Calculated properties

According to r2SCAN, Sc₆YInO₁₂ (space group R3̄) has a cell volume per atom of 12.5 Å3/atom.
According to HISS, MnGeF₆ (space group P1̄) has an electron effective mass m* of 0.57 mₑ.